Calculations on TaVO5 in Pnma (element: Li) with r²SCAN+U yield a calculated energy gap Eg of the lithium-filled host of 0.88 eV.
With r²SCAN+U, we obtain for BeV2O6 in P43212 a calculated energy gap Eg of the lithium-filled host of 1.53 eV.
Calculations on NiTi(PO4)2 in P21/c with r²SCAN+U yield a calculated energy gap Eg of the lithium-filled host of 0.92 eV.
Calculations on Ca3MoO6 in R-3c (element: Li) with r²SCAN+U yield a calculated energy gap Eg of the lithium-filled host of 0.93 eV.